Calculated properties

Zn3CdTe2Se2 [Cmm2] by DFT-PBEsol → average electron effective mass 0.08 m₀
ZrSn2 intermetallic [Fddd], (010) face, thickness t = 4.8 Å by DFT-PBE → average distance from each atom to its closest neighbor 2.981 Å, film thickness measured between the outermost atomic centers 4.006 Å, minimum atomic pair distance r_min 2.956 Å
TaNb2AlCN3 [Pmm2] by LAK (remark: doubtful: it includes the strain energy of another functional's geometry) → formation enthalpy -0.83 eV/atom
Si4GeC3 [P-43m], neutral C self-interstitial (C(i)), 32-site supercell by DFT-r2SCAN (remark: doubtful) → DOS near EF (about ±0.4 eV) 0.180 states/eV per atom
AuGa intermetallic, (001) thin film, thickness ~9 Å, In replacing the outermost Ga atoms by rev-vdW-DF2 (remark: doubtful) → work function φ 4.36 eV
rhombohedral Bi2Se3, As at the Se position (As(Se)) (3-fold site), x_As = 4.76% by PBE+D3 (remark: doubtful) → net magnetic moment of the simulation cell (spin only) 0.062 Bohr magnetons, largest local magnetic moment (spin contribution) 0.006 Bohr magnetons
Ir4Ni3PdGe3Si5 [Pm] by DFT-PBE → DOS near EF (about ±0.4 eV) 0.315 states/eV per atom
In3AsSb2 [P3m1], (11-20) surface, 4.5 Å film by DFT-PBEsol → surface energy γ 0.38 J/m2
theta-TaN [P-6m2], (11-20) surface, 10.3 Å film by DFT (LDA) → calculated bandgap 0.00 eV; vs lab value: bulk TaN (ε, hexagonal, P-62m): band gap 0 eV (a metal, no gap)
magnesium zinc oxide (Mg5Zn2O7) [C2/m] by DFT-r2SCAN → lattice parameter a 9.457 Å, cell length b 4.221 Å, length of lattice vector c 6.672 Å
iron tantalum vanadium oxide (Fe2TaVO8) [Amm2] by DFT-r2SCAN → density 5.258 g/cm³, average distance from each atom to its closest neighbor 1.805 Å, lattice parameter a 6.152 Å, cell length b 5.750 Å, length of lattice vector c 8.420 Å, mean bond length at the V site for 4-fold coordination 1.733 Å
scandium indium nitride (Sc2InN3) [I4/mmm], (110) face, thickness t = 9.2 Å by DFT-PBEsol → valence band maximum below the vacuum level 4.14 eV